Formula  Case  Functional  Remark  Result
hydrogen interstitial in a-SnO2  charge +1, as a hydroxyl whose O is bonded to Sn at 2.00 Å, Sn at 2.06 Å, with the next O 1.49 Å from H  r2SCAN  a learned potential made the glass; this method's wavenumbers just missed their lab check  harmonic O-H stretching frequency 2316 cm^-1; O–H bond distance 1.040 Å; Bader charge of H 0.65 e
Si2N2O  recoiling O atom, sinoite structure, axes c < b < a, bonded to 2 Si, 200-atom cell at 0 K, kicked along [-0.15 1 0.99], 64° from pointing at a bonded neighbour, on a line that passes 0.7 Å from the O atom 3.3 Å ahead, one trajectory after a recoil of 15.7 eV  r2SCAN  not checked against measurements  highest potential energy of any trajectory frame, referenced to the ideal crystal 13.22 eV